DFT results

crystal  symmetry  functional  mean hole mass [mₑ]
Ca2GeAsCl5  P3m1  r2SCAN+rVV10, averaged at 300 K  0.62